- C on Si's site near the interface of nitrided SiO2 on the polar faces of 4H-SiC, 0.7 Å into the 4H-SiC from interface 1, the Si face, (0001), of 4H-SiC against nitrided SiO2, at a site bonded to 3 C + 1 N: HSE06 (remark: one site in one model; this method missed its lab check) U_eff (q = +1) 0.81 eV, U_eff (q = 0) 2.76 eV, U_eff (q = -1) 0.00 eV